Formula; Space group; Method; Remark; Result
Ge3O8Ti; C2/m; r2SCAN; -; hole mass (harmonic mean over directions) 1.448 m_e
CoRu2Si6; Immm; PBE; without LO-TO splitting; highest zone-center phonon frequency 430 cm-1